Compound  System  Functional  Remark  EB(In 3d) − ⟨EB(In 3d, defect-free film)⟩ [eV]
InGaZnO4 in the amorphous phase  In atom (with a share of the trapped electrons; neighbours O at 2.03, 2.13, 2.44 and 2.56 Å; nearest metal In at 2.98 Å; 3.06 Å from the defect) at interstitial H (charge -1; as a hydroxyl; nearest metals Zn at 2.4 Å, Zn at 2.4 Å, Zn at 2.4 Å, Zn at 2.9 Å and Zn at 3.0 Å)  HSE06 ΔSCF on r2SCAN geometries  not checked against measurements; a learned potential made the glass; metals trap two of the electrons, and in HSE06 such forms are almost never as stable as charge +1; includes a lasting rearrangement of the glass; without the cell's charged background, about 0.2 eV higher per unit of positive charge  -0.68